Computed values

Q: What does r2SCAN+rVV10//rev-vdW-DF2 give for detachment of CH2CCH2 from surface-bound Ru(CH2CCH2), with both CH2CCH2 and Ru staying adsorbed, on Ru(0001) (remark: this method puts whole depositions too far uphill)?
A: The reaction energy with each species adsorbed separately is -0.03 eV.

Task: estimate the RPBE//rev-vdW-DF2 result for the reaction Al(CH3)3* + MoO2Br2* → Al(CH3)3Br* + MoO2Br* on Mo(111) (remark: this method puts whole depositions too far uphill).
Answer: reaction energy with each species adsorbed separately 1.03 eV

Q: What does r2SCAN+rVV10 give for the reaction O-H* + Ru(EtCp)2 → O-Ru(EtCp)* + EtCpH (Ru(EtCp)2 = bis(ethylcyclopentadienyl)ruthenium) at a full inhibitor layer of benzoic acid (bound by PhCOOH + OH* → C7H5O2* + H2O; 0.7 per nm²) on SiOCH, modeled as methylated amorphous SiO2 with 2.8 Si-CH3 and 1.4 OH per nm² (1.45 nm² surface unit cell) (remark: not checked against measurements; one patch of a glass that a learned potential made; the separated products may be too high; the slab may have a lower form)?
A: The reaction energy including product desorption, relative to the separated reactants is 2.42 eV.